Solute Li atoms in ZrSi2 [Cmcm, No. 63] (element-rich limits at μ_i = μ_i(pure element) or where a vacancy formation energy reaches zero, other compounds neglected) was studied in r2SCAN meta-GGA (remark: this method missed its lab check), where its activation energy for Si-vacancy-mediated diffusion at equilibrium under Zr-rich conditions, referenced to the most stable site equals 1.44 eV and its activation energy for Si-vacancy-mediated diffusion at equilibrium under Si-rich conditions, referenced to the most stable site equals 2.23 eV.

Within RPBE on r2SCAN geometries, solute Be atoms in CoSi2 [Fm-3m, No. 225] (element-rich limits at μ_i = μ_i(pure element) or where a vacancy formation energy reaches zero, other compounds neglected) (remark: the same calculation in r2SCAN missed its lab check; this route is in doubt) is found to have an activation energy for Si-vacancy-mediated diffusion at equilibrium under Co-rich conditions, referenced to the most stable site of 2.78 eV and an activation energy for Si-vacancy-mediated diffusion at equilibrium under Si-rich conditions, referenced to the most stable site of 4.26 eV.

Solute Sn atoms in TiSi2 [Cmcm, No. 63] (element-rich limits at μ_i = μ_i(pure element) or where a vacancy formation energy reaches zero, other compounds neglected) was studied in optB86b-vdW on r2SCAN geometries (remark: the same calculation in r2SCAN missed its lab check), where its activation energy for Si-vacancy-mediated diffusion at equilibrium under Ti-rich conditions, referenced to the most stable site equals 0.43 eV and its activation energy for Si-vacancy-mediated diffusion at equilibrium under Si-rich conditions, referenced to the most stable site equals 1.28 eV.

Solute K atoms in WSi2 [I4/mmm, No. 139] (element-rich limits at μ_i = μ_i(pure element) or where a vacancy formation energy reaches zero, other compounds neglected) was studied in RPBE on r2SCAN geometries (remark: the same calculation in r2SCAN missed its lab check; may not be converged with the cell's size; this route is in doubt), where its activation energy for Si-vacancy-mediated diffusion at equilibrium under W-rich conditions, referenced to the most stable site equals 1.65 eV and its activation energy for Si-vacancy-mediated diffusion at equilibrium under Si-rich conditions, referenced to the most stable site equals 2.24 eV.